According to PET-MAD-S 1.6 (machine-learned potential), CdAt2 (I-42d) has a volume of 43.7 Å³/atom.

According to DFT-HSE06, MoN2 (P63/mmc) (uniaxially strained by +2.4% along [11-20]) has a calculated smallest direct gap of 1.486 eV.

According to DFT-HSE06, AuPbBi (P3m1) (remark: doubtful: it relaxed to a cell whose proportions differ from the given one's by over 8%) has a volume of 29.9 Å³/atom.

At the DFT-r2SCAN level, GaAl3PAs3 (Amm2) (-1.5% (001) biaxial strain) shows an energy relative to the unstrained cell of 4.137 meV/atom and a mean in-plane stress, positive in tension of -1.995 GPa.

At the DFT-r2SCAN level, Hf3ZrO8 (P1) shows a density of 9.003 g/cm³, a mean distance to the nearest neighbour of 2.077 Å, a lattice constant a of 5.124 Å, a lattice constant b of 5.193 Å, a lattice constant c of 5.304 Å and a mean distance from Hf to its 7 nearest neighbours of 2.147 Å.

According to DFT-HSE06, FeAuF6 (R-3) has a formation energy of -1.75 eV/atom.

According to DFT (LDA), RuNiCuAl3 (P4mm) has a formation energy of -0.57 eV/atom.

At the DFT-r2SCAN level, Cs2LiIrBr6 (P-3m1) (remark: without LO-TO splitting) shows a highest zone-center phonon of 269 cm-1.

At the rVV10 level, ZrTiPSe2 (P2/m) shows a volume of 21.3 Å³/atom.

At the r²SCAN+D3(BJ)-ATM level, rhombohedral ScCuO2 (uniaxially strained by -2.4% along [1-100]) shows a lowest optical phonon at the zone centre (negative if imaginary) of 137.3 cm⁻¹, a mean electronic relative permittivity of 5.573 and a long-wavelength refractive index (mean over directions) of 2.361.

According to DFT-PBEsol, Li2SrO2 (P-3m1) has a formation energy of -2.20 eV/atom.

According to PET-OMat-S (machine-learned potential), AuAg4 (I4/m) has a formation energy of -0.05 eV/atom.